{"compound": "HgCdS2", "space_group": "Pna21", "system": "S on Cd's site", "method": "HSE", "remark": "further charges may be stable", "transition level above valence band (+3/+2) [eV]": 0.09, "transition level below conduction band (+3/+2) [eV]": 1.23, "transition level above valence band (+2/+1) [eV]": 0.28, "transition level below conduction band (+2/+1) [eV]": 1.05, "transition level above valence band (+1/0) [eV]": 0.67, "transition level below conduction band (+1/0) [eV]": 0.66}
{"compound": "SrTiSiO5", "space_group": "C2/c", "system": "Al_Ti defect", "method": "r2SCAN with HSE06 band edges", "zero phonon line (electron capture at charge 0) [eV]": 3.38, "relaxation energy (electron capture at charge 0) [eV]": 1.51, "mean phonon energy (electron capture at charge 0) [meV]": 69, "lower bound on the Huang Rhys factor (electron capture at charge 0)": 21.7, "classical barrier to nonradiative capture (electron capture at charge 0) [eV]": 0.58, "emission peak if radiative (electron capture at charge 0) [eV]": 1.87}
{"compound": "AgHg2AlTe4", "space_group": "I-42m", "system": "Al_Hg defect", "method": "r2SCAN+rVV10 with HSE06 band edges", "transition level above valence band (+1/0) [eV]": 0.96, "transition level below conduction band (+1/0) [eV]": 0.00}
{"compound": "Ca2SiSe4", "space_group": "Pnma", "system": "P_Si defect", "method": "r2SCAN+rVV10 with HSE06 band edges", "emission width at 300 K (hole capture at charge 0) [eV]": 0.43}
{"compound": "YCr4C4(110) surface", "space_group": "I4/m", "system": "top layer Y, then C and, on the other side, top layer C, then Cr", "method": "r²SCAN", "mean surface energy [J/m²]": 2.49, "mean tensile surface stress averaged over directions [N/m]": -0.5}
{"compound": "anti-Ruddlesden-Popper Ca4P2O(101) surface", "system": "top layer half a plane of CaO, then Ca", "method": "r²SCAN", "empty surface states below conduction bottom [eV]": 0.14, "tensile surface stress averaged over directions [N/m]": 0.3}
{"compound": "2H-WSe2", "system": "Ag_W defect", "method": "HSE", "transition level above valence band (+1/0) [eV]": 0.21, "transition level below conduction band (+1/0) [eV]": 1.31, "transition level above valence band (0/-1) [eV]": 0.69, "transition level below conduction band (0/-1) [eV]": 0.83, "transition level above valence band (-1/-2) [eV]": 1.25, "transition level below conduction band (-1/-2) [eV]": 0.27}
{"compound": "In7GaP8", "space_group": "F-43m", "system": "Mg on In's site, site 24g at 0.0 0.25 0.25", "method": "HSE", "transition level above valence band (0/-1) [eV]": 0.05, "transition level below conduction band (0/-1) [eV]": 1.36}
{"compound": "BiCu3S3", "space_group": "P212121", "system": "Cu vacancy, site 4a at 0.13 0.36 0.91", "method": "HSE", "transition level above valence band (0/-1) [eV]": 0.07, "transition level below conduction band (0/-1) [eV]": 1.64}
{"compound": "CaCr2Al10(210) surface", "space_group": "P4/nmm", "system": "top layer Al (out of 4 Al), then Cr (out of CrAl), Al (out of CrAl), 3 Al (out of 4 Al) and 2 Al", "method": "r²SCAN", "moment within spheres of topmost atoms (Cr) [μB]": 3.29}
{"compound": "Ba6Te3SeS2", "space_group": "C2/m", "system": "V_Se defect", "method": "r2SCAN+rVV10 with HSE06 band edges", "remark": "further charges may be stable", "emission width at 300 K (electron capture at charge +2) [eV]": 0.33}
{"compound": "FeTa2S5", "space_group": "Cmcm", "method": "HSE", "theoretical layer band gap [eV]": 0.00}
{"compound": "BaCu(0001) surface", "space_group": "P6_3/mmc", "system": "top layer Ba, then 2 Cu", "method": "r2SCAN+rVV10", "surface energy [J/m2]": 0.32}
{"compound": "AgSiF5(110) surface", "space_group": "C2/c", "system": "top layer F, then F, from the bulk band edges", "method": "HSE", "electron affinity [eV]": 4.58}
{"compound": "LaPt2Zn3(0001) surface", "space_group": "P6/mmm", "system": "top layer LaPt2, then 3 Zn", "method": "r²SCAN", "work function [eV]": 3.07}
{"compound": "GaAl2As3", "space_group": "Cc", "system": "As_Al defect, at (0.5, 0.08, 0.5), Wyckoff 4a", "method": "HSE", "transition level above valence band (+2/+1) [eV]": 0.72, "transition level below conduction band (+2/+1) [eV]": 1.36, "transition level above valence band (+1/0) [eV]": 1.11, "transition level below conduction band (+1/0) [eV]": 0.96, "transition level above valence band (0/-1) [eV]": 2.03, "transition level below conduction band (0/-1) [eV]": 0.04}
{"compound": "monoclinic HfO2", "space_group": "P21/c", "system": "S on O's site next to Sn on Hf's site", "method": "HSE", "remark": "a level of S_O–Sn_Hf may be missing", "net spin moment (charge +4) [μB]": 0, "net spin moment (charge +2) [μB]": 0, "net spin moment (charge 0) [μB]": 0, "net spin moment (charge -2) [μB]": 0}
{"compound": "BeSnAsP", "space_group": "I2_12_12_1", "system": "Al_Be defect, at the allowed chemical potentials that minimize its formation energy", "method": "r2SCAN with HSE06 band edges", "formation energy with Fermi level in mid gap [eV]": 0.49}
{"compound": "LaPt4Ge12(110) surface", "space_group": "Im-3", "system": "top layer half a plane of Ge, then 2 Ge", "method": "r²SCAN", "work function [eV]": 4.55}
{"compound": "MoSeS", "space_group": "P-3m1", "system": "Tm_Mo defect", "method": "r2SCAN+rVV10 with HSE06 band edges", "remark": "further charges may be stable", "zero phonon line (electron capture at charge 0) [eV]": 1.01, "relaxation energy (electron capture at charge 0) [eV]": 0.03, "emission peak if radiative (electron capture at charge 0) [eV]": 0.98, "emission width at 300 K (electron capture at charge 0) [eV]": 0.10}
{"compound": "Ca0.625Sr0.375SiO3", "space_group": "P-1", "system": "random substitutional alloy", "method": "r²SCAN", "mean nearest neighbour distances (Ca–O) [Å]": 2.47, "mean nearest neighbour distances (Sr–O) [Å]": 2.57}
{"compound": "W0.5Au0.5", "space_group": "Im-3m", "system": "random alloy", "method": "r²SCAN", "remark": "The cell didn't keep the structure that is given, since its atoms lie 0.37 Å (rms) from their sites and it was strained by 9%, so its values are those of a distorted form", "mean lengths of the given structures bonds (W–W) [Å]": 2.74, "mean lengths of the given structures bonds (W–Au) [Å]": 2.87, "mean lengths of the given structures bonds (Au–Au) [Å]": 2.87}
{"compound": "Mg2GaSbN4", "space_group": "Pmn2_1", "system": "C_N defect, 4b (0.25, 0.18, 0.61)", "method": "r2SCAN with HSE06 band edges", "emission width at 300 K (hole capture at charge -1) [eV]": 0.44}
{"compound": "HfZrO4", "space_group": "Pc", "system": "F on O's site next to Y on Hf's site, an ordered alloy", "method": "r²SCAN", "transition level above valence band (+1/0) [eV]": -0.17, "transition level above valence band (0/-2) [eV]": 4.53}
{"compound": "NaNbO2F2(100) surface", "space_group": "P2_1/c", "system": "top layer F, then Na", "method": "r²SCAN", "tensile surface stress averaged over directions [N/m]": -0.2}
{"compound": "Mg0.75Zn0.25WO4", "space_group": "P2/c", "system": "random substitutional alloy", "method": "HSE", "theoretical band gap with spin-orbit coupling [eV]": 4.72, "theoretical least direct gap [eV]": 4.80, "theoretical gap bowing [eV]": 0.18}
{"compound": "Ag2In2Se3S", "space_group": "C2", "method": "r2SCAN+rVV10", "nearest neighbours (Ag–S) [Å]": 2.49, "nearest neighbours (In–S) [Å]": 2.50, "nearest neighbours (In–Se) [Å]": 2.59}
{"compound": "Ba2SiSe4", "space_group": "P2_1/m", "system": "V_Se defect, 4f site at (0.01, 0.51, 0.28)", "method": "r2SCAN+rVV10 with HSE06 band edges", "remark": "further charges may be stable", "transition level above valence band (+2/+1) [eV]": 0.86, "transition level below conduction band (+2/+1) [eV]": 2.39, "transition level above valence band (+1/0) [eV]": 1.04, "transition level below conduction band (+1/0) [eV]": 2.21}
{"compound": "C4H8CuN4O8(110) surface", "space_group": "C2/c", "system": "top layer O, then H and, on the other side, top layer 2 H, then O", "method": "r2SCAN+rVV10", "mean surface energy [J/m²]": 0.32, "mean tensile surface stress averaged over directions [N/m]": 0.2}
{"compound": "TiTa3O6", "space_group": "R-3", "method": "r2SCAN+U", "volume [Å³/atom]": 13.0}
{"compound": "4H-SiC", "system": "P on the C site adjacent to vanadium on the Si site", "method": "HSE", "transition level above valence band (+2/+1) [eV]": 0.66, "transition level below conduction band (+2/+1) [eV]": 2.48, "transition level above valence band (+1/0) [eV]": 1.51, "transition level below conduction band (+1/0) [eV]": 1.63}
{"compound": "ScGa3N4", "space_group": "Cm", "system": "V on Sc's site", "method": "HSE", "remark": "further charges may be stable", "zero phonon line (electron capture at charge +2) [eV]": 1.93, "relaxation energy (electron capture at charge +2) [eV]": 0.62, "mean phonon energy (electron capture at charge +2) [meV]": 92, "lower bound on the Huang Rhys factor (electron capture at charge +2)": 6.7, "classical barrier to nonradiative capture (electron capture at charge +2) [eV]": 0.70, "emission peak if radiative (electron capture at charge +2) [eV]": 1.32}